Simulation summary

When LaNi2Sn (R-3m) is calculated with HSE (remark: without LO-TO splitting), the highest Γ-point phonon frequency is 219 1/cm.
We ran GGA-PBEsol on ordered Mg<sub>0.8</sub>Zn<sub>0.2</sub>O (Immm) (-3% biaxial strain in the (010) plane) and found that its average volume per atom is 9.1 Å^3/atom.